Computed values

[PBEsol ΔSCF on HSE06 geometries] a-Al2O3 on a-InGaZn4O7, O atom (bonded to 1 Ga at 1.88 Å, 2 Zn at 1.99 to 2.13 Å and 1 Al at 2.04 Å; 2.9 Å from the defect's centre; 2.1 Å into the amorphous InGaZn4O7 from the interface) at N on O's site with added H (charge 0; 1.7 Å into the amorphous InGaZn4O7 from the interface) in a stack (remark: atoms' shifts narrowly missed their lab check; one small model of the interface; a lower structure may be missing): change in the same atom's O 1s binding energy on introducing the defect = -0.14 eV, initial-state contribution to the O 1s core-level shift relative to the same atom without the defect = -0.11 eV, core-hole screening contribution to the O 1s shift with respect to the same atom in the absence of the defect = -0.03 eV
[LAK] YZnAl [P63/mmc], r2SCAN structure: product of bulk resistivity and electron mean free path for current along a, with constant mean free path = 14.8 ×10⁻¹⁶ Ω m², ρ₀λ product along c (constant mean free path approximation) = 19.0 ×10⁻¹⁶ Ω m², resistivity-mean free path product ρλ in the constant-λ approximation (from the orientationally averaged conductivity) = 16.0 ×10⁻¹⁶ Ω m²
[GGA-PBEsol] (101)-oriented alpha-cristobalite SiO2 with 4.9 Q3 Si-OH surface sites per nm², band of the twist of NH2 bonded to Hf and N (mixed with the rock of NH2 bonded to Hf and N; bend of NH bonded to Hf and N; one mode per cell) at the reacting site after the step O-HfCl3* + N2H4 → O-HfCl2(NHNH2)* + HCl (earlier: HfCl4 binds at O-H and loses Cl as HCl), lateral cell size 1.6 nm² (remark: not checked against measurements; the product may have lower forms): out-of-plane IR intensity per cell = 5.4 km/mol
[HISS] N dangling bond with three Ga back bonds close to the interface of Al2SiO5 on (0001) GaN, 1.3 Å deep in GaN, interface 2, N-face (000-1) GaN/Al2SiO5 (remark: one site in one model; shallow levels aren't counted): thermodynamically stable charge state for EF at the GaN valence band maximum = 0.00 e, charge state with the lowest formation energy for EF at the CBM of GaN = -1 e
[HSE] N on O's site with added F near the interface of amorphous SiO2 on amorphous InGaZnO4 (model 2), 1.5 Å into the amorphous InGaZnO4 from interface 1 (remark: one site in one model; this method missed its lab check): isotropic N-14 hyperfine coupling constant of the atom with the largest spin density, charge state +2 = 43.6 MHz
[r²SCAN] c-Si, Ni_i-C_Si, charge 0, Cs symmetry, local vibrational mode: the 2nd highest of 3 found about its light atoms (remark: further local modes may be missing): ν_harm = 608 1/cm, harmonic frequency calculated in the 64-atom host supercell with one k-point = 579 1/cm, harmonic LVM frequency (defect carbon as ¹³C instead of ¹²C) = 588 1/cm, harmonic vibrational frequency with silicon-30 substituted for silicon-28 at a site 2.00 Å from the defect's carbon atom = 606 1/cm
[ωB97M-V//ωB97X-D3(BJ)] the gas-phase dissociation RuO3F⁺ → RuO2F⁺ + O (remark: not checked against measurements; unsure, as CCSD(T) disagrees; the double hybrid and the other functionals disagree; a ground state's spin is unsure): dissociation energy D_0 = 3.22 eV
[ωB97X-D3(BJ)] gaseous MoCp(CO)(NO)⁻, doublet, anion of: carbonyl(cyclopentadienyl)(nitrosyl)molybdenum: Hirshfeld fragment spin population ρ_spin of the carbonyl ligand = 0.01, Hirshfeld spin population on the nitrosyl ligand = -0.12